GGA-PBE gives a film with its surfaces parallel to the (110) planes of cadmium selenide (CdSe) (roughly 8 Å in thickness, outermost Se sites occupied by Te) a N(E) within ~0.2 eV of E_F of 0.297 states/eV per atom.
WC gives a film with its surfaces parallel to the (001) planes of elemental silver (Ag) (roughly 8 Å in thickness, outermost Ag sites occupied by Co) a N(E) within ~0.2 eV of E_F of 1.679 states/eV per atom, a spin polarization ratio near the Fermi energy of -83.18 % and a largest local spin magnetic moment μ_spin of 1.959 Bohr magnetons.
GGA-PBE predicts that HfWN2 (P-6m2) has a N(E) within ~0.2 eV of E_F of 0.174 states/eV per atom, an average v_F of 2.662 10⁵ m/s, an isotropic shear modulus μ (Hill approximation) of 195.1 GPa, a polycrystalline Young's modulus (Hill) of 480.9 GPa, a single-crystal elastic constant C11 of 565.4 GPa and a single-crystal elastic constant C12 of 178.8 GPa.
GGA-PBE predicts that the dhcp lanthanum (0001) surface (P63/mmc) (t_film = 21.2 Å) has a N(E) within ~0.2 eV of E_F of 1.578 states/eV per atom.